When CuFeSe<sub>2</sub> [P-42m] is calculated with r2SCAN, the E<sub>form</sub> is -0.37 eV per atom. We ran r2SCAN+rVV10 on MnGe2Se4 [R-3m] and found that its E<sub>form</sub> is -0.43 eV per atom. Measurements on Ca3N2 (Ia-3) find a formation enthalpy of -435 kJ/mol (298 K). We ran HSE06 on Ca<sub>3</sub>N<sub>2</sub> [R-3c] and found that its E<sub>form</sub> is -0.73 eV per atom. We ran r2SCAN on Sr<sub>2</sub>AlO<sub>4</sub> [I4/mmm] and found that its E<sub>form</sub> is -2.91 eV per atom. We ran r2SCAN on MnFe<sub>8</sub> [I4/mmm] and found that its E<sub>form</sub> is 0.05 eV per atom. When Ag<sub>2</sub>BeSnSeS<sub>3</sub> [Cm] is calculated with r2SCAN+rVV10, the E<sub>form</sub> is -0.48 eV per atom. We ran r2SCAN on Ba4Y2Cu6NiO15 [Cmmm] and found that its E<sub>form</sub> is -1.99 eV per atom. We ran r2SCAN on VCuAl<sub>2</sub> [P4/mmm] and found that its E<sub>form</sub> is -0.25 eV per atom. We ran r2SCAN on Sr<sub>8</sub>Rh<sub>16</sub>B<sub>16</sub>F [C2] (non-spin-polarized) and found that its E<sub>form</sub> is -0.67 eV per atom. We ran r2SCAN on Ga<sub>2</sub>Ge<sub>2</sub>O<sub>7</sub> [P2<sub>1</sub>/c] and found that its E<sub>form</sub> is -1.86 eV per atom. When inverse perovskite Yb<sub>3</sub>SnO is calculated with r2SCAN, the E<sub>form</sub> is -1.78 eV per atom. When PrAsTe [Pnma] is calculated with r2SCAN, the E<sub>form</sub> is -1.42 eV per atom.